First-principles data

PBEsol predicts that tetragonal zinc cadmium telluride ZnCdTe2 in P-4m2 (remark: doubtful: it includes the strain energy of another functional's geometry) has an energy of mixing from CdTe and ZnTe in the F-43m structure of 10.71 meV/atom.